ordered BeSnAs<sub>1.5</sub>P<sub>0.5</sub> (C2, no. 5), (11-1) slab; HSE06, as a correction to r²SCAN+rVV10; IP (HSE06): 5.28 eV; depth of the HSE06 conduction band minimum below the vacuum level: 3.94 eV
CuS<sub>2</sub>Sc (P3m1, no. 156), (10-12) slab; HSE06, as a correction to r²SCAN+rVV10; IP (HSE06): 5.53 eV; E<sub>vac</sub> − E<sub>CBM</sub> (HSE06, most stable face): 3.67 eV
CdHg<sub>2</sub>S<sub>2</sub>Se (Imm2, no. 44), (010) slab; HSE06, as a correction to r²SCAN+rVV10 (remark: about 0.3 eV less on a face of like energy); IP (HSE06): 6.22 eV; E<sub>vac</sub> − E<sub>CBM</sub> (HSE06, most stable face): 5.50 eV
In3CrO6 (R-3), (21-34) surface; HSE06, as a correction to r²SCAN+U+rVV10; IP (HSE06): 6.48 eV; E<sub>vac</sub> − E<sub>CBM</sub> (HSE06, most stable face): 3.46 eV
AsInS<sub>3</sub> (Cmc2<sub>1</sub>, no. 36), (010) slab; HSE06, as a correction to r²SCAN+rVV10; IP (HSE06): 6.23 eV; depth of the HSE06 conduction band minimum below the vacuum level: 4.71 eV
rubidium aluminate (Fd-3m, no. 227), (111) slab; HSE06, as a correction to r²SCAN+rVV10 (remark: from the mean of two faces 0.8 eV apart; about 0.7 eV less on a face of like energy; the crystal distorts in a learned potential); IP (HSE06): 5.51 eV; E<sub>vac</sub> − E<sub>CBM</sub> (HSE06, most stable face): 0.30 eV
AlAsCdSe (R3m, no. 160), (11-20) slab; HSE06, as a correction to r²SCAN+rVV10; IP (HSE06): 5.93 eV; depth of the HSE06 conduction band minimum below the vacuum level: 3.92 eV
AgMgGaTe3 (Cm), (010) surface; HSE06, as a correction to r²SCAN+rVV10; IP (HSE06): 5.19 eV; E<sub>vac</sub> − E<sub>CBM</sub> (HSE06, most stable face): 4.05 eV
two-layer pseudowollastonite (calcium metasilicate), (10-1) slab, atoms: as cut, against: GaN; HSE06, as a correction to r²SCAN; IP (HSE06): 8.84 eV; depth of the HSE06 conduction band minimum below the vacuum level: 2.30 eV
chalcopyrite copper aluminum disulfide, (101) slab; HSE06, as a correction to r²SCAN+rVV10; IP (HSE06): 6.27 eV; depth of the HSE06 conduction band minimum below the vacuum level: 3.13 eV
γ-copper(I) iodide (F-43m, no. 216), (100) slab; HSE06, as a correction to r²SCAN+rVV10 (remark: about 0.4 eV less on a face of like energy); IP (HSE06): 5.97 eV; E<sub>vac</sub> − E<sub>CBM</sub> (HSE06, most stable face): 3.25 eV [observed: CuI (F-43m): ionisation energy 5.2 eV, electron affinity 3 eV]
CdIn4Sb4Se (Imm2), (010) surface; HSE06, as a correction to r²SCAN+rVV10; IP (HSE06): 4.84 eV; E<sub>vac</sub> − E<sub>CBM</sub> (HSE06, most stable face): 4.26 eV